Simulation summary

We ran rev-vdW-DF2 on trigonal V2Pt2Se5Te3 (space group P3m1) (ferromagnetic configuration) and found that its lattice parameter a is 3.744 angstrom, its c is 22.34 angstrom, its density ρ is 7.776 g/cm^3 and its mean NN distance is 2.578 angstrom.